Simulation summary

underdense amorphous InGaZnO4 of density 5.53 g/cm³, O atom (neighbours Zn at 1.98 Å (which has 3 O), Zn at 2.04 Å (4 O), In at 2.13 Å (6 O), In at 2.14 Å (5 O); 2.67 Å from the defect) at an O vacancy holding one H (charge +1; as H on metal; the missing O was bonded to 2 In, 1 Ga and 1 Zn; nearest metals Ga at 1.7 Å, Zn at 2.0 Å, In at 2.6 Å, In at 2.9 Å and Ga at 3.2 Å); r2SCAN ΔSCF (remark: not checked against measurements; a learned potential made the glass; without the cell's charged background, about 0.2 eV higher per unit of positive charge); O 1s core-level binding energy shift relative to the O average in the defect-free film 0.23 eV
the gas-phase dissociative electron attachment e⁻ + CF3CF=CHF → CF3CCHF + F⁻, parent molecule: (Z)-1,2,3,3,3-pentafluoropropene; r2SCAN-D4//ωB97X-D3(BJ) (remark: not checked against measurements); thermochemical onset at 0 K 1.78 eV
single Co adatom on the adsorbate-free Ti-terminated TiN(111) face; transition-state theory on rev-vdW-DF2 (remark: the same calculation in r2SCAN+rVV10 missed its lab check on barriers; the program warned about an electronic state; functionals disagree on its spin; only a scale, as the barrier is under 3 kT); hopping rate per path in the easiest direction at 400 °C 1.4e+11 s⁻¹
HZO [P21], silicon on the zirconium site (SiZr), ordered alloy; r2SCAN; unpaired-electron count n_unp at a net charge of 0 0.0; unpaired-electron count n_unp at a net charge of -1 1; unpaired-electron count n_unp at a net charge of -2 0.0; Si local moment for q = -1 (PAW sphere) 0.35 Bohr magnetons
β-Si3N4 [P63/m], As on N's site, charge +2, on the N site with 3 Si at 1.73 Å, atom: Si with 3 N at 1.69 to 1.70 Å and 1 As at 2.24 Å, 2.2 Å from the defect; HSE06 ΔSCF on r2SCAN geometries (remark: such values missed their lab check; the frozen core may make Si's shifts 10 to 20% too large); binding-energy shift of the Si 2p photoemission peak from its position in the defect-free material 0.86 eV
perovskite phase of BaTiO3, (110) film clamped to the lattice of SrRuO3, space group Amm2, pseudocubic axes a ≤ b; PBEsol (remark: the same calculation in PBEsol on the r2SCAN+rVV10 structure missed its lab check); optical relative permittivity parallel to a 6.04; high-frequency dielectric constant along b 6.04; cc component of the high-frequency dielectric tensor ε_∞ 6.44
Ru(0001), with a full layer of H in fcc hollows, reaction HfCp(NMe2)3 → Hf(C5H5)(NMe2)2* + NMe2* (HfCp(NMe2)3 = (cyclopentadienyl)tris(dimethylamido)hafnium), 1.01 nm² cell, gas at 10 Pa; transition-state theory on rev-vdW-DF2//r2SCAN+rVV10 (remark: this method missed its lab check on sticking probabilities; a lower path may exist; a lower, reacted state exists; another reaction may be faster; crowded by its periodic images; with estimated vibrations); log10 of the rate constant from the adsorbed state in s⁻¹ at 250 °C -6.1
H interstitial in amorphous In-Zn-O (In:Zn = 1:1); DD-PBE0 + transition-state theory with r2SCAN prefactors (remark: a learned potential made the glass; the activation energy is too high, to judge by measurements); SD over samples of the activation energy for defect diffusion (charge +1, 100–400 °C) 0.16 eV
α-cristobalite SiO2(101) slab carrying 4.9 NH2 per nm² of surface, C atom (in C9H24HfN3; bonded to 3 H and N; one of 3 alike) of the adsorbed product of the step N-H* + Hf(NEtMe)4 → N-Hf(NEtMe)3* + HNEtMe, 0.61 nm⁻² coverage; PBEsol ΔSCF on r2SCAN+rVV10 geometries (remark: its lab check passed, but had no case like this; one of several forms of this termination; the surface is metastable, as it has a lower form; the product may have lower forms); binding energy E_b of the carbon 1s level with respect to the vacuum level of the surface without adsorbates (calibrated to one measured line) 289.74 eV
monoclinic (P21/c) HfO2 with Y on 6.25% of the cation sites, compensating vacancies on 1.56% of the O sites and uncompensated vacancies on 1.56% of the O sites, stress-free, one quasi-random Hf30Y2O62 cell; HSE06 (remark: not checked against measurements); theoretical electronic band gap (counting any defect levels) 2.52 eV
HfSiO4 glass, one Kr atom, most favorable site in one cell, center to nearest glass atom 2.59 Å before insertion, shortest contact after insertion 2.82 Å for Kr–O; r2SCAN+rVV10 (remark: not checked against measurements; a learned potential made the glass); incorporation energy E_inc (free-gas reference, negative means bound) 0.22 eV; ZPE correction to the solution energy 0.02 eV
Cu(111) with a terrace F coverage of 1.1 nm⁻², etch step *CuF + *F → CuF2(g) (the Cu is an adatom, and takes F from the terrace), in-plane supercell area: 0.88 nm2; r2SCAN+rVV10; r(Cu-F) at the TS, bond formed 2.12 Å; Cu–F separation at the saddle point (shortest of 3 bonds broken in the reaction) 2.61 Å; length of the longest of 3 scissile Cu-F bonds in the transition-state geometry 4.65 Å; lower bound on the imaginary frequency of the transition state 73 cm⁻¹
germanium-I, carbon on a lattice site next to the hydrogen interstitial (C_Ge–H_i), at the measured lattice, charge -1, C3v symmetry, local vibrational mode: the 2nd highest of 4, a bend or wag of H across its bond to C, 2-fold degenerate; HSE06; ω_harm (64-site cell, 1 k-point) 1088 cm⁻¹
bare W(110) surface relative to amorphous SiO2 with 4.1 OH nm⁻², initial uptake of MoOCl4 after the inhibitor 3-hexyne (100 Pa; a full layer wherever it stays), partial pressure of the precursor: 10 Pa; transition-state theory on r2SCAN+rVV10 (no better than guessing on published processes) (remark: this method missed its lab check on sticking probabilities; first steps on ideal surfaces, not a film's selectivity; one patch of a glass that a learned potential made; the limits are for a further step that takes 1 s or no time; the slab has a lower form; this approach missed its lab check on selectivity; uptake on W(110) is rough); lower bound on log10(r_uptake on W(110) / r_uptake on SiO2) at 250 °C -2.9; lower bound on log10(r_uptake on W(110) / r_uptake on SiO2) at 400 °C -5.5; lower bound on log10(r_uptake on W(110) / r_uptake on SiO2) at 550 °C -6.9; log10(uptake rate on W(110) / uptake rate on SiO2) at 250 °C, upper limit 1.2; log10(uptake rate on W(110) / uptake rate on SiO2) at 400 °C, upper limit -0.5; log10(uptake rate on W(110) / uptake rate on SiO2) at 550 °C, upper limit -0.4
dissociation of [FeF3(H2O)3]⁻ into [FeF3(OH)(H2O)2]²⁻ and H⁺ in water; PBE0-D3(BJ)/SMD//B3LYP-D4 with 12 explicit outer waters (remark: the same calculation in ωB97M-V/SMD missed its lab check; the method's mean absolute error on like measurements is 2.2 log units); pK_a at 25 °C 13.3
monolayer MoS2 on a polar monolayer of CuGaP2Se6, 2×2 on 1×1 cells, the polar layer strained to fit, the polar layer's dipole away from MoS2, which lies on its side without the Cu; rev-vdW-DF2 (remark: not checked against measurements); valence band offset (MoS2 VBM minus polar-layer VBM) -0.214 eV; valence-band maximum (VBM) energy of MoS2 aligned to the vacuum beneath the polar layer -5.735 eV; energy of the MoS2 conduction band minimum minus that of the polar layer 0.633 eV; MoS2 CBM referenced to the vacuum level on the polar-layer side -4.002 eV
gaseous Nb(NtBu)H3⁺, doublet, rearranged, cation of: (tert-butylimido)trihydridoniobium; ωB97X-D3(BJ); ZPVE 4.117 eV
disilicon dinitride oxide [Cmc21], iron on the silicon site (FeSi), charge -1, spin 5/2, about C1 symmetry, nucleus: Si with 1 O at 1.63 Å and 3 N at 1.67 to 1.74 Å, 2.99 Å from the atom with the most spin; PBEsol on HSE06 geometries; Voronoi spin population of the atom 0.021 electrons
the gas-phase dissociative ionization e⁻ + MoH2 → MoH⁺ + H + 2 e⁻; PBE0-D3(BJ)//ωB97X-D3(BJ) (remark: not checked against measurements); thermochemical onset at 0 K 10.02 eV
Al2La [Fd-3m], Al–vacancy pair on the La sublattice; RPBE (remark: the same calculation in r2SCAN missed its lab check on diffusion in compounds); E_f,eff (300 °C, stoichiometric composition) 2.82 eV
SiH3N(CH3)2 adsorbed on Si-terminated Mo5Si3(110); rev-vdW-DF2 (remark: some starts fell apart, so it may be short-lived); shortest interfacial Si–Mo bond, adsorbate Si to surface Mo 2.52 Å; shortest interfacial H–Mo bond, adsorbate H to surface Mo 1.77 Å; maximum C-N bond length within the adsorbate 1.46 Å; adsorbate N–Si bond length 1.73 Å; maximum Si-H bond length within the adsorbate 1.77 Å
a-InGaO (In:Ga = 1:2), O atom (neighbours Ga at 1.94 Å (which has 6 O), Ga at 1.98 Å (5 O), Ga at 2.12 Å (4 O), In at 2.20 Å (6 O); 3.1 Å from the defect) at an O vacancy (charge +1; the missing O was bonded to 2 In and 1 Ga; nearest metals Ga at 1.9 Å, In at 2.7 Å, Ga at 3.0 Å, Ga at 3.2 Å and In at 3.2 Å); r2SCAN (remark: a learned potential made the glass; it may ionize in a larger cell; this form is never the stable one in HSE06); atomic s spin population ρ_s in the PAW sphere 0.007 electrons; p contribution to the atom's net spin in its projector augmented-wave (PAW) sphere 0.050 electrons
monoclinic HfO2 [P21/c], Si on Hf's site next to a vacancy of O, charge +2, at a 3-fold site of O and a 4-fold site of O, C1 symmetry, local vibrational mode: the 2nd highest of 2; r2SCAN (remark: its lab check passed, but had no case like this; may lie within the host's longitudinal optical band); change in harmonic wavenumber when the defect's silicon-28 atom is replaced by silicon-30 -7.8 cm⁻¹
MgAl2 [I41/amd]; r2SCAN; unit cell dimension a 4.149 Å; c lattice constant 24.879 Å